{"compound": "Al6ZnCa2", "space_group": "C2/m, #12", "method": "PET-MAD-S 1.6 (machine-learned potential)", "VRH shear modulus G [GPa]": 29.87, "VRH Young's modulus [GPa]": 76.48, "Voigt-Reuss-Hill Poisson ratio ν_VRH": 0.280, "v_L (polycrystal) [km s⁻¹]": 5.870, "transverse sound velocity v_t of the polycrystalline aggregate [km s⁻¹]": 3.243, "Debye temperature Θ_D from the average sound velocity [K]": 396.5}
{"compound": "Ru3NbB", "space_group": "Pm-3m, #221", "method": "SevenNet-l3i5 (machine-learned potential)", "VRH shear modulus G [GPa]": 65.05, "VRH Young's modulus [GPa]": 181.2, "elastic tensor component C11 [GPa]": 402.2, "elastic tensor component C12 [GPa]": 220.3, "elastic tensor component C44 [GPa]": 51.84, "Voigt-Reuss-Hill Poisson ratio ν_VRH": 0.393}